First-principles data

detailed balance with unit sticking on r2SCAN+rVV10//rev-vdW-DF2 predicts that C$_6$H$_6$ on Si-terminated hexagonal MoSi$_2$(10-11) (remark: the same calculation in rev-vdW-DF2 missed its lab check on binding energies) has a log10 of the thermal desorption rate constant k$_{des}$ in s⁻¹ at 200 °C of 10.2, a log10 of the thermal desorption rate constant k$_{des}$ in s⁻¹ at 300 °C of 10.9 and a log10 of the thermal desorption rate constant k$_{des}$ in s⁻¹ at 400 °C of 11.4.
r2SCAN with half a core hole predicts that an O atom (neighbours Zn at 1.86 Å (which has 4 O), In at 2.08 Å (6 O), In at 2.08 Å (6 O)) in amorphous InGaZnO$_4$ generated with a cooling rate of 270 K/ps (quenched, defect-free, sample ID 2, 1 eV broadening applied, energy calibrant: measured ZnO peak) (remark: such values missed their lab check; a learned potential made the glass) has a rising-edge energy at 0.25 Mb in the O K-edge absorption spectrum of 531.52 eV, an O K-edge absorption centroid position in the 528–548 eV window of 538.70 eV, an energy of the 1st of 3 peaks in the oxygen K-edge X-ray absorption spectrum of 533.3 eV, an absorption peak position E$_{peak}$ at the O K edge (peak 2 of 3) of 537.6 eV and a position of the 3rd of 3 oxygen K-edge X-ray absorption peaks of 540.3 eV.
r2SCAN+rVV10 gives P42/nmc tetragonal HfO$_2$ containing 6.25% cerium on the metal sites (in-plane cell vectors of the polar phase's (111) plane scaled by -1% biaxial strain, own orientation of lowest energy, one special quasi-random Hf$_{30}$Ce$_2$O$_{64}$ cell) (remark: the tetragonal cell is distorted, and is tetragonal only on average) an effective coordination number of Ce of 6.7, an average bond distance of Ce to its bonded neighbors of 2.268 Å, an effective coordination number of Hf of 6.2, an average bond distance of Hf to its bonded neighbors of 2.116 Å, an effective coordination number of O of 3.2 and an average bond distance of O to its bonded neighbors of 2.126 Å.
r2SCAN meta-GGA gives AlN (P63mc) (wurtzite structure, in compression along [2-1-10], other stresses relaxed) a lateral strain in the [0001] direction at 0.8% axial compression of 0.1 %, a lateral strain in the [0001] direction at 2% axial compression of 0.4 %, a lateral strain in the [0001] direction at 4% axial compression of 0.7 %, a lateral strain in the [0001] direction at 6% axial compression of 1.0 %, a lateral strain in the [0001] direction at 8% axial compression of 1.3 % and a lateral strain in the [0001] direction at 10% axial compression of 1.6 %.
optB88-vdW//rev-vdW-DF2 predicts that the reaction Al(CH3)2F* → Al(CH3)2* + F* on Ru(0001) (remark: the same calculation in rev-vdW-DF2 missed its lab check; only an estimate, as no saddle converged; a reactant or product has no intact minimum) has a transition-state energy referenced to the vapour-phase reactant of -0.65 eV.
RPBE//rev-vdW-DF2 predicts that the dissociation of adsorbed HCOOH into adsorbed COOH and H on Rh(211) has a barrier height from the adsorbed reactant to the transition state of 0.25 eV and a transition-state energy referenced to the vapour-phase reactant of -0.13 eV.
HSE06-D3(BJ)//r2SCAN+rVV10 with a ωB97M-V cluster correction gives the etch step (*O)3Si(OH) + HCl(g) → (*O)2SiCl(OH) + *OH (HCl breaking the Si-O back bond) on noncrystalline SiO$_2$ with a mixed termination of Me3SiO (2.1 per nm²) and OH (2.1 per nm²) (at the Si atom initially coordinated to four O atoms at 1.61, 1.61, 1.62 and 1.65 Å, breaking the 1.65 Å bond, 1.45 nm² supercell) (remark: not checked against measurements; one patch of a glass that a learned potential made; one site of one small amorphous model; the reference surface relaxed to a lower form) an adsorption energy ΔE$_{ads}$ of the unreacted species (more negative = more strongly bound) of -0.31 eV and a product energy minus the sum of the isolated reactant energies of 1.50 eV.
B2GP-PLYP-D3(BJ)//ωB97X-D3(BJ) gives gaseous BMe3(NH3) (name: amminetrimethylboron) (remark: not checked against measurements) an IP_vert of 9.59 eV and an adiabatic IP of 8.38 eV.
rev-vdW-DF2 on r2SCAN+rVV10 geometries predicts that one potassium atom on an unsupported 1T-SnS$_2$ monolayer with two sulfur vacancies, one on each side, at the closest possible distance (remark: the same calculation in r2SCAN+rVV10 missed its lab check; the highest hop lies on one face, not in the crossing) has a transition-state energy for penetration relative to the free atom of -1.29 eV and a saddle-point energy for permeation through the sheet, relative to an adatom on the pristine sheet of 1.36 eV.
transition-state theory on r2SCAN+rVV10 gives the reaction SiH2Cl2(g) → SiHCl2* + H* (dissociative adsorption) at the two atoms of one dimer (bare Si and bare Si) on clean Si(001)-(2×1) with one P substituted at the closest like top-layer site that is not bonded to the reaction site (2.36 nm² slab cell) (remark: this method missed its lab check on barriers) a log10 of the rate in s⁻¹ per unoccupied site for gas-phase reactant at 1 Torr crossing the barrier at 400 °C of 2.3, a log10 of the rate in s⁻¹ per unoccupied site for gas-phase reactant at 1 Torr crossing the barrier at 600 °C of 2.2, a log10 of the rate in s⁻¹ per unoccupied site for gas-phase reactant at 1 Torr crossing the barrier at 800 °C of 2.1, a log10 of the rate in s⁻¹ per unoccupied site for gas-phase reactant at 1 Torr crossing the barrier at 1000 °C of 2.0, a log10[k(400 °C)/s⁻¹], starting from the adsorbed state of 9.8 and a log10[k(600 °C)/s⁻¹], starting from the adsorbed state of 10.1.
rev-vdW-DF2 predicts that the reaction CH3O* → HCHO* + H* on Co(0001) has a C-H separation at the saddle point for the dissociating bond of 1.54 Å, a ν‡ (magnitude of the imaginary frequency, fixed slab) of 927 cm^-1, a total net Bader charge of the adsorbed species in the TS geometry of -0.59 e and a ZPE correction to the forward barrier of -0.17 eV.
LC-ωPBE-D3(BJ)/SMD//B3LYP-D4 with no outer waters predicts that the aqueous conversion of [Ti(OH)3(H2O)3] (octahedral, doublet) to [Ti(OH)3(H2O)] (tetrahedral, doublet) (balanced with H2O(l)) (remark: not checked against measurements) has a ΔG⦵ at 25 °C of 10.3 kJ mol⁻¹.